First-principles data

DFT-PBEsol gives the orthorhombic LaZn2In(001) surface (Pmma) (7.7 Å film) a work function Φ of 3.59 eV.
DFT-r2SCAN predicts that the (110) surface of Au4Ag3Sn2 (C2/m) (7.7 Å film) has a work function Φ of 4.54 eV.
DFT-PBEsol gives the hexagonal CrMo2CN2(11-20) surface (P-6m2) (5.6 Å film) a work function Φ of 4.56 eV.
DFT-HSE06 predicts that the (100) surface of SrCa2Ga2 (P4/mbm) (12.3 Å film) has a work function Φ of 2.49 eV.
DFT-PBEsol predicts that the hexagonal Mg4Zn3(0001) surface (P6_3/m) (9.2 Å film) has a work function Φ of 3.88 eV.
DFT-r2SCAN predicts that the orthorhombic ScWO4(010) surface (Cmmm) (13.9 Å film) has a work function Φ of 4.32 eV.
HISS predicts that the monoclinic FeCo4Ni8(001) surface (C2/m) (10.1 Å film) has a work function Φ of 3.96 eV.
HSEsol gives the orthorhombic BaVS3(010) surface (Cmc2_1) (17.1 Å film) (remark: doubtful: this k-mesh is coarse for a metal) a work function Φ of 3.94 eV.
DFT-PBEsol predicts that the tetragonal VCr7(100) surface (I4/mmm) (10.0 Å film) has a work function Φ of 4.86 eV.
DFT-PBEsol predicts that the hexagonal Mg2Eu(10-10) surface (P6_3/mmc) (16.2 Å film) has a work function Φ of 2.97 eV.
MS1 predicts that the hexagonal Y3PtZn3Si2(10-10) surface (P-62m) (17.6 Å film) has a work function Φ of 2.88 eV.
DFT-HSE06 gives the beta-OsP4(001) surface (4.7 Å film) a work function Φ of 5.03 eV.
DFT-r2SCAN predicts that the monoclinic AgTeI(010) surface (C2/m) (10.5 Å film) has a work function Φ of 5.60 eV.
DFT-HSE06 gives the cubic ScHfZn2(110) surface (Fm-3m) (4.6 Å film) a work function Φ of 3.41 eV.
HSE12 gives a slab cut parallel to the (11-20) plane of NaTiS2 (about 10 Å thick, with K for the outermost Na) (remark: doubtful: this k-mesh is coarse for a metal) a work function Φ of 2.87 eV.
r2SCAN+SOC gives the (110) surface of Mo5Ag (C2/m) (7.7 Å film) a work function Φ of 3.94 eV.
DFT-PBEsol gives the hexagonal Mg3Ga(11-20) surface (P-6m2) (4.8 Å film) a work function Φ of 3.52 eV.
HSEsol gives the tetragonal HfRuPdGa(100) surface (I-4m2) (4.2 Å film) a work function Φ of 4.14 eV.
HSE03 gives the (10-10) surface of Pd6Cu2Ge (P-62m) (12.5 Å film) a work function Φ of 4.62 eV.
HSE12s gives the rhombohedral Sr2RhZn(11-20) surface (R3m) (8.6 Å film) a work function Φ of 2.65 eV.
HSE12s predicts that the (110) surface of BaCaZn (P4/nmm) (10.9 Å film) has a work function Φ of 2.55 eV.
DFT-PBEsol gives the hexagonal Ta2PdAl3(10-10) surface (P6_3/mmc) (8.9 Å film) a work function Φ of 4.20 eV.
optB88-vdW gives the cubic Y2CuGa(110) surface (Fm-3m) (9.9 Å film) a work function Φ of 3.67 eV.
DFT-PBEsol predicts that the tetragonal TiNb3C2N2(100) surface (I4/mmm) (10.9 Å film) has a work function Φ of 3.55 eV.